First-principles data

Experiment gives Mn (bcc) a work function of 4.1 eV.
Task: estimate the RPBE result for the (111) surface of Mn (Fm-3m) (18.2 Å film) (remark: doubtful).
Answer: work function 4.70 eV

Q: What does PBE give for the (11-20) surface of CHfNZr (R3m, rhombohedral) (t_film = 9.7 Å)?
A: The work function is 2.79 eV.